Simulation summary

With RPBE, we obtain for the fcc Rh(111) / Mo-terminated A15 Mo3Al(001) junction (bottom-up sequence, lattice matching 15:4 (surface cells), largest strain 2.1%, in-plane rotation of close-packed rows 14° per successive crystal) (remark: the same calculation in r2SCAN missed its lab check; an idealized interface) a work of adhesion (between the lower Rh and the upper Mo3Al) of 4.16 J/m². Calculations on a substitutional yttrium atom in silicon (total magnetic moment 1 μB for q = 0 and 0 μB for q = -1) with r2SCAN (remark: such values missed their lab check) yield a relaxation energy (charge 0, from the geometry of charge -1) of 0.13 eV, a Huang Rhys factor (charge 0, from the geometry of charge -1) of 16, an effective phonon energy (charge 0, along the 0/-1 configuration coordinate) of 8 meV, a relaxation energy (charge -1, from the geometry of charge 0) of 0.18 eV, a Huang Rhys factor (charge -1, from the geometry of charge 0) of 19 and an effective phonon energy (charge -1, along the 0/-1 configuration coordinate) of 9 meV. With r²SCAN+rVV10//rev-vdW-DF2, we obtain for Al(dmap)(CH3)2 adsorbed on Cu(111) (dmap: 1-dimethylamino-2-propoxide) (remark: the same calculation in rev-vdW-DF2 missed its lab check) an adsorption energy (negative if bound) of -1.25 eV and a formation energy (against Al(s), CH4(g), H2O(g), NH3(g) and H2(g)) of 3.54 eV. Calculations on Cr on B's site in BN in F-43m (in its lowest form at each charge) with HSE06 (remark: not checked against measurements) yield a transition level above valence band (0/-1) of 4.32 eV, a pressure coefficient of the transition level's height above the valence band (0/-1) of 9 meV/GPa and a pressure coefficient of the transition level's depth below the conduction band (0/-1) of -5 meV/GPa. With r2SCAN, we obtain for a zinc interstitial in monoclinic IGZO in P2/m (ordered cations, ground-state configuration in each charge state) (remark: the same atoms are lower as another defect; not checked against measurements) a relaxation volume (charge +2, Fermi level at the valence band top) of 20.4 Å³, a relaxation volume (charge +2, Fermi level at the conduction band bottom) of 26.8 Å³, a slope of the formation energy with tensile biaxial strain in the (001) plane (charge +2, Fermi level at the valence band top) of 166 meV/% and a slope of the formation energy with tensile strain under uniaxial stress along [100] (charge +2, Fermi level at the valence band top) of 10 meV/%. Calculations on AlMe3 adsorbed on hydroxylated β-Ga2O3(010), with 5.8 terminal OH and 5.8 bridging OH per nm² (molecular adsorption, coverage 0.73 nm⁻²) with RPBE-D3//r²SCAN+rVV10 (remark: not checked against measurements; at best metastable, as a reacted form is lower in r2SCAN+rVV10) yield an adsorption energy (against half a free Al2Me6 molecule) of -0.88 eV. Calculations on an In atom (bonded to 6 O; to 7 O without the defect; 2.73 Å from the defect) at interstitial H (charge +1; as a hydroxyl; nearest metals Ga at 2.5 Å, Ga at 2.7 Å, In at 2.7 Å, In at 2.7 Å and Ga at 2.8 Å) in amorphous InGaO_x (In/Ga = 1/1) with HSE06 on r²SCAN geometries (remark: such values missed their lab check, which had only other elements; a learned potential made the glass) yield a quadrupole coupling C_Q of ¹¹⁵In of -193 MHz. Calculations on the gas-phase reaction YMe3 + NH3 → YMe2(NH2) + CH4 with PBE0-D3(BJ) (remark: not checked against measurements) yield a reaction enthalpy at 298 K of -120.9 kJ/mol and a reaction entropy at 298 K and 1 bar of -4 J/(mol K). Calculations on an arsenic-for-silicon substitution next to an oxygen interstitial in low quartz (silicon dioxide) (lowest-energy configuration for each charge state) with r2SCAN (remark: not checked against measurements) yield a transition level above valence band (0/-1) of 2.12 eV, a pressure coefficient of the transition level's height above the valence band (0/-1) of 103 meV/GPa and a pressure coefficient of the transition level's depth below the conduction band (0/-1) of -10 meV/GPa. Calculations on the gas-phase dissociative electron attachment e⁻ + B(O)Me → BO + CH3⁻ with r²SCAN-D4//ωB97X-D3(BJ) (remark: not checked against measurements) yield a thermochemical threshold energy at 0 K of 4.73 eV. Calculations on Ge dangling bond with two Ge and one O back bonds near the Ge(001)/GeO2 interface (0.9 Å into the Ge from interface 1, total charge 0, reaction: Ge• + H2 → Ge-H + H) with r²SCAN+rVV10 + transition-state theory with a kT/h prefactor (remark: one path at one site in one model; the released atom ends up bonded, not free; not checked against measurements) yield a log10 of the zero-point-corrected forward rate per second (at 125 °C) of -1.4 and a log10 of the zero-point-corrected forward rate per second (at 400 °C) of 4.7. With CCSD(T)//PBE0-D3(BJ), we obtain for the gas-phase reaction SnMe3(OtBu) → SnMe3(OH) + Me2C=CH2 (remark: not checked against measurements) a reaction enthalpy at 298 K of 60.6 kJ/mol. With B2GP-PLYP-D3(BJ)//ωB97X-D3(BJ), we obtain for the gas-phase dissociative electron attachment e⁻ + AlH3(CO) → AlH3⁻ + CO (remark: not checked against measurements) a thermochemical threshold energy at 0 K of 0.15 eV. Calculations on Cu on Zr's site in monoclinic ZrO2 in P21/c (charge +1, spin 1, about C1 symmetry, nucleus: Zr with 7 O at 2.04 to 2.36 Å, 2.36 Å from the atom with the most spin) with r²SCAN on HSE06 geometries (remark: a lower, rearranged state exists) yield a net spin on the atom (in its Voronoi cell) of -0.018 electrons. Calculations on AlMe3 adsorbed on bare β-Si3N4(0001) (coverage 0.67 per nm², reacted: split into Al (on N) and 3 × CH3 (on Si), 3 Al-C bonds opened) with ωB97M-V//r²SCAN+rVV10 (remark: not checked against measurements; counts from the monomer, though the vapour can be largely dimers; the surface is metastable, as it has a lower form; other products may be lower) yield a reactive adsorption energy from the gas (negative if exothermic) of -8.38 eV. Calculations on the third intermediate in the aqueous cleavage of the Si-O bond of Si(OSiH3)2(NH2)-OSiH3 (a cluster model of silicon oxynitride) by H3PO4 (3 further explicit waters, etchant at 1 mol/L, associative path; at this point: adduct) with ωB97M-V/SMD//B3LYP-D4 yield a Si-O Wiberg bond order (bond to the leaving group) of 0.60, an intrinsic atomic orbital charge on the central Si of 1.80 e and an intrinsic atomic orbital charge on the leaving O of -1.02 e. Calculations on atomic O adsorbed on bare Ru(10-10) (coverage 1.09 per nm²) with r²SCAN+rVV10 yield a deformation energy of the surface of 0.09 eV, an interaction energy of the deformed adsorbate and surface of -5.86 eV, a nonlocal dispersion term of the adsorption energy of -0.12 eV, a zero-point energy change on adsorption of 0.07 eV and a highest harmonic wavenumber of the adsorbate of 559 cm-1. Calculations on H2S adsorbed on bare zinc-blende ZnS(110) (coverage 0.82 per nm², intact) with r²SCAN+rVV10 in VASP (remark: this method missed its lab check) yield an adsorption energy (negative if bound) of -0.85 eV. Calculations on the gas-phase dissociative ionization e⁻ + ZnMe(OiPr) → Zn(OiPr)⁺ + CH3 + 2 e⁻ with r²SCAN-D4//ωB97X-D3(BJ) (remark: not checked against measurements) yield a thermochemical threshold energy at 0 K of 11.09 eV. Calculations on P42/nmc tetragonal Hf0.5Zr0.5O2, Be on 3.12% of cation sites, compensating O vacancies on 1.56% of O sites (fully relaxed, single Zr16Hf15BeO63 SQS) with LDA (remark: the same calculation in r2SCAN+rVV10 missed its lab check; the cell is held, and may deform if free) yield a mean static permittivity (at fixed strain) of 41.7, a lowest principal static permittivity (at fixed strain) of 20.5, a middle principal static permittivity (at fixed strain) of 43.4 and a highest principal static permittivity (at fixed strain) of 61.2. Calculations on N_O in amorphous In-Ga-Zn-O (In:Ga:Zn = 1:1:2) (4-site mean, nearest neighbours of the replaced O: 2 Ga, 1 Zn) with HSE06 (remark: a learned potential made the glass; not checked against measurements, and a related check on crystals missed; the RPA puts such levels lower in energy) yield a transition level below conduction band (+1/-1) of 0.94 eV. Calculations on the gas-phase dissociative ionization e⁻ + CF2Cl2 → CF2Cl⁺ + Cl + 2 e⁻ with r²SCAN-D4//ωB97X-D3(BJ) yield a thermochemical threshold energy at 0 K of 11.88 eV. With PBE0-D3(BJ) on r²SCAN+rVV10 geometries, we obtain for the reaction Si-O + HCl → Si-Cl + H-O of one molecule with one Si-O bond in CH2-bridged OSG (SiCOH) with CH2 at 25% of the bridging sites (modeled as Si32C16O48H32) (representative scissile bond of 1.62 Å, attacked Si center bearing 3 O and 1 C, departing O 2-fold coordinated by Si with a bond angle of 142°) (remark: the glass is a bond-switching model; the highest of 2 saddles; the attacked bond doesn't fully break; a higher saddle may lie on the way) a calculated gap of the cell at Γ (at the transition state) of 6.61 eV. With r²SCAN+rVV10, we obtain for HF adsorbate on 4H-SiC(0001) with a complete Si–H termination layer (molecular adsorption, coverage 1.02 nm⁻²) a deformation energy of the surface of 0.01 eV, a deformation energy of the adsorbate of 0.01 eV, an interaction energy of the deformed adsorbate and surface of -0.13 eV, a nonlocal dispersion term of the adsorption energy of -0.05 eV, a zero-point energy change on adsorption of 0.03 eV and a highest harmonic wavenumber of the adsorbate of 3923 cm-1.